r²SCAN+rVV10 predicts that AgPSe4 (P-1) has an E_hull of 83 meV atom⁻¹, an atomisation energy per atom of 2.93 eV/atom and a density ρ of 4.44 g cm⁻³.

r²SCAN predicts that Mg8Au2Ga3 (Cmmm) has a L* of 89, a colour parameter a* of 0.00, a CIE 1976 b* coordinate of 7 and a metric chroma C*_ab of 7.

r²SCAN+rVV10 gives LiPb2Br6 (Pnnm) a Fermi-level density of states of 0.68 per eV per atom.

r²SCAN predicts that the 99Ru Mössbauer parameters of Sc5Ru4Zn (P4/mmm) has a ⟨δ⟩ relative to Ru metal of -0.10 mm/s.

r²SCAN+U gives Sr2MnSnO6 (Fm-3m) a mean Bader charge on strontium atoms of 1.63 e, a mean Bader charge on manganese atoms of 2.06 e, a mean Bader charge on tin atoms of 2.61 e and a mean Bader charge on oxygen atoms of -1.32 e.

r²SCAN predicts that Zr4Cu3Au (Pmm2) has a heat of formation of -0.23 eV/atom.

r²SCAN gives Y4Ti3SnO14 (R-3m) a K/G of 1.84, a longitudinal sound velocity v_L of 8.03 km s⁻¹, a transverse elastic wave velocity v_t of 4.51 km s⁻¹, an average acoustic velocity of 5.02 km s⁻¹, a Debye temperature T_D of 653 K and a minimum lattice thermal conductivity of 1.8 W/(m K).

r²SCAN predicts that TaMnNi2 (P4/mmm) has a Ta-projected spin moment magnitude from a calculation with spin-orbit coupling of 0.46 μB, a Mn-projected spin moment magnitude from a calculation with spin-orbit coupling of 2.53 μB and a spin contribution to the total magnetic moment with SOC of 1.91 μB per formula unit.

r²SCAN+rVV10 gives Ba2RhIr (R3m) an unscreened Drude plasma energy of 2.63 eV, a lowest of the three principal unscreened plasma energies of 1.42 eV, a lowest volume plasmon energy E_p of 7.34 eV, a fraction of incident sunlight absorbed by an opaque specimen of 55 %, a visible transmittance T_vis at a film thickness of 10 nm of 33 % and a width of the photon-energy range with hyperbolic dispersion of 0.00 eV.

r²SCAN gives Ba2Pt5Ga4 (Fmmm) a width of the photon-energy range with hyperbolic dispersion of 0.00 eV and an average interband contribution to Im(ε) in the 800–2500 nm range of 50.

r²SCAN+rVV10 predicts that the 121Sb Mössbauer parameters of Mg5Al2Sb6 (Pbam) has a ⟨δ⟩ relative to InSb of 0.70 mm/s.

r²SCAN+rVV10 predicts that In11Te16 (P-4m2) has an average Bader volume per In atom of 21.5 Å³ and an average Bader volume per Te atom of 41.8 Å³.

r²SCAN gives BaCaMg2Rh (P4/mmm) a d_NN(Mg–Rh) of 2.63 Å, a d_NN(Ca–Rh) of 2.67 Å and a d_NN(Ba–Ca) of 3.72 Å.

r²SCAN predicts that Sr4GeP (P4/mmm) has a magnetic polarization J of 0.048 T and a spin polarization of the density of states at the Fermi level of 6 %.

r²SCAN gives Y2PtCu3Al4 (P-4m2) a resistivity × MFP, worst axis of 18.6 ×10⁻¹⁶ Ω m².

r²SCAN gives Ce2AcPt4 (Immm) a shortest Pt–Pt distance of 2.71 Å, a d_NN(Ce–Pt) of 2.97 Å and a d_NN(Ac–Pt) of 3.23 Å.